First-principles data

1. C diffusion along the Σ9 (111)/(-1-15)[1-10] asymmetric tilt grain boundary in fcc Cu: RPBE (remark: the same calculation in r2SCAN missed its lab check; metastable, as the host can rebuild around the defect) migration barrier of the interstitial C (along [1-10]) 0.38 eV, migration barrier of the interstitial C (along [11-2]) 1.45 eV